Computed values

formula; case; functional; remark; on-site force constant along the stiffest axis (all other atoms fixed) [eV/Å²]; self-force constant along the middle principal axis with the rest of the lattice frozen [eV/Å²]; on-site force constant along the softest direction (all other atoms fixed) [eV/Å²]; harmonic zero-point energy difference (H minus D) [meV]
zincite (zinc(II) oxide); (V_Zn–H_i) defect complex, charge -1, Cs symmetry, atom: the defect's H, with 1 O as neighbours; r2SCAN meta-GGA; further local modes may be missing; 42.3; 2.66; 2.63; 89